Formula & Symmetry & Functional & E_form [eV per atom] \\
\hline
Mo2SiO8 & C2221 & r2SCAN+rVV10 & -2.2 \\